Simulation summary

r2SCAN+rVV10 gives La2Ru2I (P63/mmc) a volume-normalised absorption cross-section of a small spherical particle in water over 400–700 nm of 11 μm²/μm³ and a volume-normalised absorption cross-section of a small spherical particle in water over 700–1350 nm of 3.7 μm²/μm³.

r2SCAN predicts that CaMgGa3 (Cmcm) has a volume-normalised absorption cross-section of a small spherical particle in water over 400–700 nm of 15 μm²/μm³ and a volume-normalised absorption cross-section of a small spherical particle in water over 700–1350 nm of 8.5 μm²/μm³.

r2SCAN gives Au8InAl2 (C2/m) a volume-normalised absorption cross-section of a small spherical particle in water over 400–700 nm of 16 μm²/μm³ and a volume-normalised absorption cross-section of a small spherical particle in water over 700–1350 nm of 2.8 μm²/μm³.

r2SCAN gives YRuBN (P4/nmm) a volume-normalised absorption cross-section of a small spherical particle in water over 400–700 nm of 23 μm²/μm³ and a volume-normalised absorption cross-section of a small spherical particle in water over 700–1350 nm of 5.0 μm²/μm³.